Simulation summary

| crystal | symmetry | case | method | remark | result |
|---|---|---|---|---|---|
| dolomite-type BaSnB2O6 | - | - | r2SCAN | - | EFG Vzz (B) 2.74 ×10²¹ V/m²; EFG asymmetry parameter η at the B site 0.00; size of the B NMR quadrupolar coupling CQ 2.69 MHz; maximum boron nuclear quadrupole resonance (NQR) frequency 1.35 MHz; EFG Vzz (O) 7.90 ×10²¹ V/m²; EFG asymmetry parameter η at the O site 0.96 |
| In2Sn5 | Immm | - | r2SCAN | - | imaginary part of the interband dielectric function at 0.5 eV 156; imaginary part of the interband dielectric function at 0.75 eV 99; imaginary part of the interband dielectric function at 1 eV 69; imaginary part of the interband dielectric function at 1.25 eV 54; imaginary part of the interband dielectric function at 1.5 eV 39; imaginary part of the interband dielectric function at 2 eV 23 |
| RhCoTi2Li2Si2 | P-4m2, no. 115 | - | r2SCAN | - | conduction-band effective mass 2.70 m_e |
| AlSr5I5 | C2/m, no. 12 | - | r2SCAN+rVV10 | - | formation energy per atom -1.4 eV per atom |
| hexagonal terbium hydroxide | P63/m, no. 176 | - | r2SCAN | - | conduction-band effective mass 0.60 m_e |
| SnTiCa2Si2O10 | P-1, no. 2 | Mössbauer hyperfine parameters of 119Sn | r2SCAN | - | isomeric shift of Sn referred to CaSnO3 or SnO2 -0.03 mm/s; nuclear quadrupole splitting of Sn 1.21 mm/s; EFG Vzz (Sn) -14.5 ×10²¹ V/m²; EFG asymmetry parameter η at the Sn site 0.22 |
| PdAl5 | I4/mcm | - | r2SCAN | metallic, and in good metals electrons carry most of the heat | electronic thermal conductivity κe at 300 K estimated using the Wiedemann-Franz law 44 W/(m·K); ratio of bulk to shear moduli (K/G) 1.89; longitudinal sound velocity 6.60 km s⁻¹; transverse speed of sound 3.68 km s⁻¹; mean sound velocity vm 4.09 km s⁻¹; Debye temperature θD 476 K; minimum lattice thermal conductivity 1.2 W/(m·K) |
| Ca4N2HBr | R-3m, no. 166 | - | r2SCAN | - | ab-plane hole mass 4.6 m_e |